First-principles data

1. tetragonal CaMg$_{30}$TiO$_{32}$ in #123: r²SCAN+U electron occupation of the 3d subshell per titanium atom 2.7, band center ε_3d − E$_{VBM}$ of occupied Ti states -1.80 eV, electron occupation of the 2p subshell per oxygen atom 5.5, band center ε_2p − E$_{VBM}$ of occupied O states -5.78 eV
2. orthorhombic MgAuZn in #63: r2SCAN electron occupation of the 5d subshell per gold atom 9.8, E$_F$-referenced center of mass of the occupied Au 5d partial DOS -5.12 eV, electron occupation of the 3d subshell per zinc atom 10, E$_F$-referenced center of mass of the occupied Zn 3d partial DOS -7.68 eV
3. K2HgPt(CN)6·2H2O in P21/c: r²SCAN+rVV10 electron occupation of the 3p subshell per potassium atom 6.0, band center ε_3p − E$_{VBM}$ of occupied K states -10.66 eV, electron occupation of the 5d subshell per mercury atom 9.8, band center ε_5d − E$_{VBM}$ of occupied Hg states -5.70 eV, electron occupation of the 5d subshell per platinum atom 8.6, band center ε_5d − E$_{VBM}$ of occupied Pt states -2.23 eV
4. monoclinic Rh$_3$Ir$_4$Pt$_2$ in #12: r2SCAN electron occupation of the 4d subshell per rhodium atom 8.2, E$_F$-referenced center of mass of the occupied Rh 4d partial DOS -3.24 eV, electron occupation of the 5d subshell per iridium atom 7.8, E$_F$-referenced center of mass of the occupied Ir 5d partial DOS -3.85 eV, electron occupation of the 5d subshell per platinum atom 8.8, E$_F$-referenced center of mass of the occupied Pt 5d partial DOS -4.05 eV
5. cubic MgRhPdZn in #216: r2SCAN electron occupation of the 4d subshell per rhodium atom 8.9, E$_F$-referenced center of mass of the occupied Rh 4d partial DOS -1.77 eV, electron occupation of the 4d subshell per palladium atom 9.6, E$_F$-referenced center of mass of the occupied Pd 4d partial DOS -3.01 eV, electron occupation of the 3d subshell per zinc atom 10, E$_F$-referenced center of mass of the occupied Zn 3d partial DOS -6.81 eV
6. tetragonal Hf$_2$RhIn in #123: r2SCAN electron occupation of the 5p subshell per indium atom 2.4, E$_F$-referenced center of mass of the occupied In 5p partial DOS -3.04 eV
7. Rh6Sn5B2 in P-62m: r2SCAN electron occupation of the 4d subshell per rhodium atom 8.3, E$_F$-referenced center of mass of the occupied Rh 4d partial DOS -3.16 eV, electron occupation of the 5s subshell per tin atom 1.4, E$_F$-referenced center of mass of the occupied Sn 5s partial DOS -7.83 eV, electron occupation of the 5p subshell per tin atom 2.4, E$_F$-referenced center of mass of the occupied Sn 5p partial DOS -3.91 eV
8. triclinic K$_2$AgCeCl$_8$ in #2: r²SCAN+rVV10 electron occupation of the 3p subshell per potassium atom 6.0, band center ε_3p − E$_{VBM}$ of occupied K states -11.80 eV, electron occupation of the 4d subshell per silver atom 9.5, band center ε_4d − E$_{VBM}$ of occupied Ag states -3.16 eV, electron occupation of the 5d subshell per cerium atom 2.0, electron occupation of the 4f subshell per cerium atom 1.0
9. BaPd3Pt2 in P6/mmm: r2SCAN electron occupation of the 5p subshell per barium atom 6.0, E$_F$-referenced center of mass of the occupied Ba 5p partial DOS -12.55 eV, electron occupation of the 4d subshell per palladium atom 9.3, E$_F$-referenced center of mass of the occupied Pd 4d partial DOS -2.49 eV, electron occupation of the 5d subshell per platinum atom 9.1, E$_F$-referenced center of mass of the occupied Pt 5d partial DOS -2.44 eV
10. monoclinic LaPtSnSi in #11: r2SCAN electron occupation of the 5s subshell per tin atom 1.3, E$_F$-referenced center of mass of the occupied Sn 5s partial DOS -7.78 eV, electron occupation of the 5p subshell per tin atom 2.7, E$_F$-referenced center of mass of the occupied Sn 5p partial DOS -2.78 eV, electron occupation of the 3p subshell per silicon atom 2.7, E$_F$-referenced center of mass of the occupied Si 3p partial DOS -3.83 eV
11. triclinic Ba$_2$VO$_2$F$_5$ in #2: r2SCAN electron occupation of the 2p subshell per fluorine atom 5.7, band center ε_2p − E$_{VBM}$ of occupied F states -2.06 eV
12. rhombohedral TiRhIr$_2$Al$_4$ in #166: r2SCAN electron occupation of the 3p subshell per aluminum atom 2.1, E$_F$-referenced center of mass of the occupied Al 3p partial DOS -4.60 eV